Simulation summary

RuCu3Ni5 in Imm2 / DFT (r2SCAN) / density of states within about 0.4 eV of the Fermi level 0.881 states/eV per atom / spin polarisation near the Fermi level -54.16 % / shear modulus (Hill average) 78.37 GPa / Young's modulus (Hill average) 208.0 GPa / largest spin moment on one atom 1.602 μB / energy of mixing from RuNi8 and RuCu8 in the I4/mmm structure 33.30 meV/atom
HfNbNiSi2 in C2/m / DFT (r2SCAN) / density of states within about 0.4 eV of the Fermi level 0.477 states/eV per atom
Pt4GaSi in P4/mmm, zinc incorporated on the gallium sublattice (Zn_Ga), 1 in 4 / HISS / density of states within about 0.4 eV of the Fermi level 0.156 states/eV per atom
Pd5Zn in P-62m / DFT (PBEsol) / density of states within about 0.4 eV of the Fermi level 1.262 states/eV per atom